First-principles data

* rock-salt YTe [Fm-3m]: r2SCAN+rVV10 formation energy -1.5 eV per atom
* Be8Sn7GeAs16 [I-4]: HSE formation energy -0.2 eV per atom
* Sc5HfRh6 intermetallic [Cmmm]: r²SCAN formation energy -1.1 eV per atom
* CdZn7Te8O32 [C2]: r2SCANh formation energy -1.2 eV per atom
* tantalum ruthenium boride Ta7Ru6B8 [P6/m]: r²SCAN formation energy -0.7 eV per atom
* Sc3MoN4 [I-43m]: r2SCAN+rVV10 formation energy -1.9 eV per atom
* GdGaF6 [R-3]: r²SCAN formation energy -3.6 eV per atom
* Hf3Al2 intermetallic [P4/mbm]: r²SCAN formation energy -0.4 eV per atom
* silver copper iodide AgCuI2 [I-42d]: r²SCAN formation energy -0.2 eV per atom
* (NO2)8Pd(AsF6)7F6 [P-1]: r2SCAN+rVV10 formation energy -1.6 eV per atom
* Cu20O8(AsO4)7(SeO4) [P1]: r2SCAN+U formation energy -1.0 eV per atom
* Li4CrO5 [C2/c]: r2SCAN+rVV10 formation energy -2.1 eV per atom
* Nb2C [P-3m1]: r2SCAN+rVV10 formation energy -0.6 eV per atom; vs experiment: Nb2C (phase not stated): formation enthalpy -194.97 kJ/mol, or -0.67359 eV/atom (298 K)
* GdMgPd intermetallic [P-62m]: r²SCAN formation energy -0.6 eV per atom
* Y3SbTe2 [C2/m]: GGA-PBEsol formation energy -1.4 eV per atom
* copper mercury indium selenide CuHg2InSe4 [I-4]: r2SCAN+rVV10 formation energy -0.4 eV per atom
* Ga8Ta7VF48 [P1]: r²SCAN formation energy -3.0 eV per atom
* vanadium manganese germanide V12MnGe3 [Pmmm]: r²SCAN formation energy -0.3 eV per atom
* manganese tantalum oxide MnTaO4 [P-1]: r²SCAN formation energy -2.7 eV per atom
* Li3RuO4 [P2/c]: r²SCAN formation energy -1.8 eV per atom
* Sr15Ge17O48 [I4mm], no spin: r2SCANh formation energy -2.4 eV per atom
* lithium strontium lead oxide Li2SrPbO4 [I-42m]: r²SCAN formation energy -1.9 eV per atom
* CaLa2Mn6Rh7O24 [R-3]: HSE formation energy -1.7 eV per atom
* Li3ZnGa6 intermetallic [R-3m]: r2SCAN+rVV10 formation energy -0.2 eV per atom
* Na3Mg2In3 intermetallic [R-3m]: r2SCAN+rVV10 formation energy -0.1 eV per atom
* CdAlSbS [R3m]: r2SCAN+rVV10 formation energy -0.6 eV per atom
* lanthanum tin antimonide La4Sn2Sb [I-42d]: r²SCAN formation energy -1.1 eV per atom
* indium telluride In6Te7 [P21/m]: r2SCAN+rVV10 formation energy -0.4 eV per atom
* gallium aluminum telluride GaAlTe3 [Cc]: HSE formation energy -0.5 eV per atom
* Ni3ZnB2 [C2/m]: r²SCAN formation energy -0.3 eV per atom
* Ca2Ag3In5 intermetallic [Cmc21]: r²SCAN formation energy -0.3 eV per atom
* chalcopyrite CuBS2: GGA-PBEsol formation energy -0.4 eV per atom